## hexagonal Co (space group P6_3/mmc, #194), [-12-10]-oriented step edge, as found on vicinal surfaces inclined toward (0001), on the (10-11) face, vicinal surface: (10-12), unreconstructed, step height: one layer, terrace width: 5.5 Å, terrace termination: short d12, edge termination: 2nd lowest PBEsol energy, min. CN: 7 (Co)
RPBE on rescaled PBEsol geometries results
remark: the same calculation in r2SCAN+rVV10 missed its lab check; depends on the convention for the terraces' area, here their perpendicular projection
step formation energy E_step per unit cell along the step: 217 meV
E_step per unit length: 86.4 meV/Å

## W (space group Im-3m), step along [-111] on the (211) surface, unreconstructed, one layer high, from the vicinal (734) surface with terraces 15.6 Å wide
DFT (PBEsol) results
remark: the same calculation in r2SCAN+rVV10 missed its lab check; not converged with the slab's thickness or the k-mesh
step formation energy E_step per unit cell along the step: 187 meV
E_step per unit length: 68.4 meV/Å

## cubic TiN (space group Fm-3m, #225), A step, running along a close-packed direction and exposing a square microfacet, on Ti-terminated (111) terraces, single-layer unreconstructed step on the (335) vicinal, terrace width 9.5 Å, second most stable termination in PBEsol at mid-range chemical potentials, lowest-CN site Ti (CN = 3), ΔN_N = +0.33 per period relative to the stoichiometric crystal and terraces
LDA on rescaled PBEsol geometries results
remark: the same calculation in r2SCAN+rVV10 missed its lab check; the unreconstructed terrace may be unstable against steps
step energy per repeat unit at the midpoint of the pure-element chemical potential limits: -411 meV
ledge energy per unit length at the centre of the chemical potential window set by the pure elements: -138.9 meV/Å
titanium-rich step-edge formation energy per repeat (μ_Ti at its pure-element value): 315 meV
nitrogen-rich step-edge formation energy per repeat (μ_N at its pure-element value): -1137 meV

## MoSi2, ledge along [1-10] on the (110)-oriented surface, unreconstructed single-height step, C11b lattice, vicinal (3 3 -2) slab with 11.7 Å terraces, edge termination ranked second in PBEsol energy at midway μ, least coordinated atom Si (5 neighbours), no excess or deficit of atoms
r2SCAN+rVV10 on rescaled PBEsol geometries results
remark: this method missed its lab check
step formation energy E_step per unit cell along the step: 699 meV
E_step per unit length: 154.5 meV/Å

## cubic Rh (space group Fm-3m, #225), ledge along [1-12] on the (110)-oriented surface, no reconstruction, monolayer-high, from the (13 11 -1) vicinal surface with 13.1 Å wide terraces
r2SCAN+rVV10 on rescaled PBEsol geometries results
remark: this method missed its lab check; not converged with the slab's thickness or the k-mesh; run without spin, though a magnetic state lies lower
step formation energy E_step per unit cell along the step: 295 meV
E_step per unit length: 63.5 meV/Å

## cubic Ni (space group Fm-3m, #225), ledge along [011] on the (100)-oriented surface, no reconstruction, monolayer-high, from the (3 -1 1) vicinal surface with 3.7 Å wide terraces
LDA on rescaled PBEsol geometries results
remark: the same calculation in r2SCAN+rVV10 missed its lab check
step formation energy E_step per unit cell along the step: 229 meV
E_step per unit length: 94.5 meV/Å